Crystal	Symmetry	System	Functional	Remark	Result	measured
Ca	Im-3m	-	RPBE	the lattice has imaginary phonons at 295 K in one or more functionals	lattice constant a 4.4644 Å	a = 4.48 Å (β, bcc, high-temperature phase)
wurtzite GaN with 4.17% Ca and 4.17% Si on the cation sublattice	-	zero pressure, one Ga44Ca2Si2N48 SQS	DFT (r2SCAN)	not checked against measurements	lattice constant a 3.196 Å; lattice constant c 5.198 Å	-
layered hexagonal phase of AlN containing zinc at 8.33% and vanadium at 4.17% of the cation sites, constrained to stay flat	-	zero pressure, one Al42Zn4V2N48 SQS	DFT (LDA)	not checked against measurements	lattice constant a 3.283 Å; lattice constant c 4.156 Å	-
w-AlN:Sc with Sc at 50% of cation sites, located in every other (0001) cation plane	-	Al24Sc24N48 cell at its equilibrium lattice parameters	DFT (r2SCAN)	-	lattice constant a 3.323 Å; lattice constant c 5.166 Å	-
wurtzite Al0.67Sc0.33N with Y on 8.33% of the cation sites	-	(0001) film at +2% biaxial strain, one quasi-random Al28Sc16Y4N48 cell	DFT-PBEsol	not checked against measurements	lattice constant a 3.400 Å; lattice constant c 4.821 Å	-
L21 Ni2HfAl	-	-	RPBE	-	lattice constant a 6.146 Å	a = 6.081 Å (Cu2MnAl type)
arsenic-substituted AlN in the wurtzite structure at an anion-site concentration of 8.33%	-	Al48N44As4 cell at its equilibrium lattice parameters	hybrid DFT (HSE06)	not checked against measurements	lattice constant a 3.177 Å; lattice constant c 5.081 Å	-
rhodium arsenide Rh2As	Fm-3m	-	DFT (r2SCAN)	-	lattice constant a 5.692 Å	a = 5.678 Å (α, anti-CaF2 type (C1))
scandium-doped AlN, hexagonal BN-like polymorph with planarity enforced, 41.7% cation-site doping	-	epitaxial constraint: wurtzite-phase (0001), biaxial strain -1%, single quasirandom configuration, Al28Sc20N48	DFT (LDA)	not checked against measurements	lattice constant a 3.269 Å; lattice constant c 4.432 Å	-
CaTiO3-based perovskite alloy with 1 Sc on the Ti sublattice and 1 F on the O sublattice per 8 formula units	-	most favorable arrangement found, cell and ions relaxed, space group P1, referred to pseudo-cubic axes a ≤ b ≤ c	DFT-PBEsol	not checked against measurements	lattice constant a 3.812 Å; lattice constant b 3.825 Å; lattice constant c 3.843 Å; volume per formula unit 56.03 Å³; mean bond angle at the anions that join octahedra 152.2 degrees; largest deviation of a cell angle from 90° 1.4 degrees	-
wurtzite AlN with In on 33.3% of the cation sites	-	(0001) film at 0% biaxial strain, one quasi-random Al32In16N48 cell	DFT (r2SCAN)	not checked against measurements	lattice constant a 3.247 Å; lattice constant c 5.234 Å	-
In-substituted Al0.67Sc0.33N in the zinc blende structure, with an In cation site fraction of 12.5%	-	zero pressure, one Al26Sc16In6N48 SQS	DFT (r2SCAN)	not checked against measurements	lattice constant a 4.612 Å	-
polar orthorhombic ZrO2 with both Sn substitution (6.25% of cation sites) and uncompensated O-site vacancies (3.12% of O sites)	-	zero pressure, one Zr30Sn2O62 SQS	DFT (LDA)	not checked against measurements	lattice constant a 5.232 Å; lattice constant b 5.001 Å; lattice constant c 5.049 Å	-
wurtzite GaN with 12.5% Zn and 12.5% Hf on the cation sublattice	-	zero pressure, one Ga36Zn6Hf6N48 SQS	r2SCAN+rVV10	not checked against measurements	lattice constant a 3.242 Å; lattice constant c 5.198 Å	-
w-ZnO:Be with Be at 4.17% of cation sites	-	zero pressure, one Zn46Be2O48 SQS	r2SCAN+rVV10	not checked against measurements	lattice constant a 3.201 Å; lattice constant c 5.162 Å	-
MgO:Be (rock salt, 1 Be_Mg in 16 f.u.)	-	(111) film clamped to the lattice of NbN, space group Cm, pseudocubic axes a ≤ b ≤ c	DFT-PBEsol	not checked against measurements	lattice constant a 4.297 Å; lattice constant b 4.306 Å; lattice constant c 4.306 Å; volume per formula unit 19.87 Å³; largest deviation of a cell angle from 90° 2.4 degrees	-